First-principles data

Within DFT-LDA, ZnBiBr (Cmcm) is found to have a calculated Eg of 0.00 eV.
Ag₃VTe₄ (P-43m) (+2% biaxial strain in the (110) plane, other dimensions held) was studied in PET-OMat-S (machine-learned potential) (remark: without LO-TO splitting), where its ω_max(Γ) equals 255 cm-1.
GeSn₂Te₂Se (C2) was studied in PET-OMat-S (machine-learned potential), where its formation energy per atom equals -0.26 eV/atom.
Within GGA-PBEsol, ordered Hf₀.₂₅Zr₀.₂₅Ti₀.₅N (I4/mmm) is found to have a N(E) within ~0.2 eV of EF of 0.397 states/eV per atom, a Voigt–Reuss–Hill shear modulus of 180.2 GPa, an aggregate Young's modulus Y (VRH) of 445.4 GPa, a second-order elastic constant C11 of 613.9 GPa, a second-order elastic constant C12 of 112.7 GPa and a second-order elastic constant C13 of 113.1 GPa.
PbCdSn2Sb4 (I-4) was studied in rSCAN, where its calculated Eg equals 0.00 eV.
HfAu₄Zn (Cmmm) was studied in rMS-RPBEl, where its N(E) within ~0.2 eV of EF equals 0.360 states/eV per atom.
HfPtS₄ (P-3m1) was studied in rVV10, where its calculated minimum vertical band gap equals 1.242 eV.
ordered Cs₁.₅Li₁.₅Bi (R-3m) was studied in GGA-PBEsol, where its bulk modulus B equals 12 GPa.
ScHfN₂ (P6₃/mmc) was studied in DFT-LDA (remark: doubtful: it includes the strain energy of another functional's geometry), where its formation energy per atom equals -2.22 eV/atom.
Within GGA-PBEsol, ordered Ba₀.₅Ca₀.₅S (R-3m) (+0.8% biaxial strain in the (0001) plane) is found to have a min. optical phonon freq. at Γ (imag. as negative) of 106.4 cm-1.
Within r²SCAN+D3(BJ)-ATM, Ba₃HfZr₂O₉ (P-3m1) is found to have a total (electronic + ionic) dielectric constant of 45.5.
Within HSE06 hybrid DFT, Co3NiRu4 (Im-3m) (remark: doubtful) is found to have a formation energy per atom of -0.02 eV/atom.
Zr₃PdAl₃Si₂ (P-62m) was studied in HSE06 hybrid DFT, where its min. optical phonon freq. at Γ (imag. as negative) equals 68.02 cm-1.
Within SCAN0, CsRbHOF (Cm) is found to have a calculated Eg of 5.75 eV.
YHSSe (P2₁/m) was studied in r2SCAN meta-GGA (remark: doubtful), where its hole conductivity effective mass (directional harmonic mean) equals 0.540 m₀.
ordered In₀.₅Ga₀.₂₅Al₀.₂₅P (Cm) (-1.2% biaxial strain in the (100) plane) was studied in r2SCAN meta-GGA, where its V/N equals 22.6 A^3/atom.